Computed values

SeS$_{2}$ (space group C2, No. 5), +0.5% uniaxial strain along [010]
functional: rev-vdW-DF2
remark: doubtful: it relaxed to a cell whose proportions differ from the given one's by over 8%
energy relative to the unstrained cell: 0.014 meV/atom
uniaxial stress, positive in tension: 0.062 GPa

Si$_{4}$GeSn$_{3}$ (space group Cmm2, No. 35), +4.5% biaxial strain in the (001) plane, other dimensions held
functional: HSE06
energy relative to the unstrained cell: 46.14 meV/atom
mean in-plane stress, positive in tension: 5.842 GPa

D022 Ni$_{3}$Ta (space group I4/mmm, No. 139), -3.6% biaxial strain in the (001) plane, other dimensions held
functional: PET-OMat-S (machine-learned potential)
energy relative to the unstrained cell: 54.38 meV/atom
mean in-plane stress, positive in tension: -21.67 GPa

SrCaI4 (space group P2/m), +2% biaxial strain in the (100) plane, other dimensions held
functional: rev-vdW-DF2
energy relative to the unstrained cell: 3.688 meV/atom
mean in-plane stress, positive in tension: 0.656 GPa

Ga$_{4}$Co$_{3}$Mn (space group P4/mmm, No. 123), +1% uniaxial strain along [001]
functional: PET-OMat-S (machine-learned potential)
remark: doubtful: it relaxed to a cell whose proportions differ from the given one's by over 8%
energy relative to the unstrained cell: 0.270 meV/atom
uniaxial stress, positive in tension: 0.721 GPa

RhLiRbCsBr$_{6}$ (space group P3m1, No. 156), +3% biaxial strain in the (11-20) plane, other dimensions held
functional: GGA-PBEsol
energy relative to the unstrained cell: 4.129 meV/atom
mean in-plane stress, positive in tension: 0.668 GPa

Ga2PbBr6 (space group R3), -4.5% biaxial strain in the (0001) plane, other dimensions held
functional: r2SCAN+D3(BJ)
energy relative to the unstrained cell: 14.69 meV/atom
mean in-plane stress, positive in tension: -1.863 GPa

BeGaAlSe4 (space group I-4), -1.6% biaxial strain in the (001) plane
functional: GGA-PBEsol
energy relative to the unstrained cell: 2.792 meV/atom
mean in-plane stress, positive in tension: -1.310 GPa

SiC (space group P4$_{2}$/mnm, No. 136), +1.6% biaxial strain in the (001) plane
functional: SCAN
energy relative to the unstrained cell: 8.017 meV/atom
mean in-plane stress, positive in tension: 7.635 GPa

Al$_{2}$GaInO$_{6}$ (space group R$\bar{3}$, No. 148), +1% uniaxial strain along [0001], other dimensions held
functional: GGA-PBEsol
energy relative to the unstrained cell: 0.896 meV/atom
uniaxial stress, positive in tension: 2.697 GPa

rock-salt MgSe (space group Fm$\bar{3}$m, No. 225), -1% uniaxial strain along [111]
functional: PET-OMat-S (machine-learned potential)
energy relative to the unstrained cell: 0.691 meV/atom
uniaxial stress, positive in tension: -1.048 GPa

3R-WS$_{2}$ (space group R3m, No. 160), -1.2% uniaxial strain along [1-100]
functional: GFN1-xTB (tight binding)
remark: doubtful: it relaxed to a cell whose proportions differ from the given one's by over 8%
energy relative to the unstrained cell: 1.532 meV/atom
uniaxial stress, positive in tension: -2.452 GPa

ZnHg$_{4}$S$_{5}$ (space group I$\bar{4}$m2, No. 119), +1% uniaxial strain along [100]
functional: optB88-vdW
energy relative to the unstrained cell: 0.302 meV/atom
uniaxial stress, positive in tension: 0.420 GPa

CuAl (space group P6/mmm, No. 191), +2.4% uniaxial strain along [1-100]
functional: HSEsol
remark: doubtful
energy relative to the unstrained cell: 2.357 meV/atom

Ta3Sn (space group Pm-3n), -1.5% uniaxial strain along [111]
functional: LDA
remark: doubtful: the k-mesh, or the interpolation on it, may be too coarse
energy relative to the unstrained cell: -2.518 meV/atom
uniaxial stress, positive in tension: 0.772 GPa

ZnTe (space group P6$_{4}$22, No. 181), +1.2% biaxial strain in the (11-20) plane
functional: WC
energy relative to the unstrained cell: 2.515 meV/atom
mean in-plane stress, positive in tension: 1.316 GPa